Simulation summary

detailed balance with unit sticking on optB88-vdW//rev-vdW-DF2 run on CH2CCHNCH2 on Al/Cu-terminated θ-CuAl2(101) (remark: the same calculation in rev-vdW-DF2 missed its lab check on binding energies) finished: log10 of the desorption rate constant in s⁻¹ (200 °C) = -9.1, log10 of the desorption rate constant in s⁻¹ (300 °C) = -4.1, log10 of the desorption rate constant in s⁻¹ (400 °C) = -0.6
detailed balance with unit sticking on RPBE//rev-vdW-DF2 run on CH3CHNCH3 adsorbed on Al/Cu-terminated η2-CuAl(001) (axes b < c < a) (remark: the same calculation in rev-vdW-DF2 missed its lab check on binding energies) finished: log10 of the desorption rate constant in s⁻¹ (200 °C) = 10.7, log10 of the desorption rate constant in s⁻¹ (300 °C) = 12.0, log10 of the desorption rate constant in s⁻¹ (400 °C) = 12.9